Computed values

Crystal & Space group & Functional & Density [g/cm³] & Energy above competing phases [meV/atom] & Cohesive energy [eV/atom] & States at Fermi level [per eV per atom] & experiment \\
\hline
AuF$_3$ & I4/mcm & r²SCAN+rVV10 & 5.83 & 134 & 2.64 & 0.14 & AuF3 (hexagonal, P6122): density = 6.75 g/cm³ (298 K) \\